DFT results

Q: What does r²SCAN+rVV10 give for a substrate-free ZrO$_{2}$ film 8 cation layers thick, cut parallel to the (100) plane of the tetragonal P42/nmc crystal (indexed on a 3.6 × 3.6 × 5.2 Å cell, with 3 × (O added as a peroxide) on each face per 37 Å² cell) (remark: not checked against measurements; it may have no barrier to the lower form; only metastable; the k-mesh can miss a band edge)?
A: The ionisation energy (mean of both faces) is 6.36 eV, the electron affinity (mean of both faces) is 2.80 eV and the computed band gap (counting any surface states) is 3.5 eV.

Q: What does one-shot HSE06 on r²SCAN+rVV10 orbitals and geometries give for a free-standing (100) film of 8 cation layers cut from polar orthorhombic (Pca21) HfO2 (polar axis c, in-plane lattice relaxed, with areas as cut, bare) (remark: this method missed its lab check; the k-mesh can miss a band edge)?
A: The ionisation energy (from the bulk band edge, mean of both faces) is 9.01 eV.

Q: What does r²SCAN+rVV10 give for an antipolar o-Hf$_{0.5}$Zr$_{0.5}$O$_{2}$ (010) film (Pbca, freestanding, 6 cation layers thick) (indexed on a 10.0 × 5.2 × 5.1 Å cell, Hf and Zr in alternate planes, at +1.5% biaxial strain, bare) (remark: the same calculation in HSE06 missed its lab check; the k-mesh can miss a band edge)?
A: The ionisation energy (from the bulk band edge, face with the higher vacuum level) is 8.92 eV and the ionisation energy (from the bulk band edge, face with the lower vacuum level) is 8.88 eV.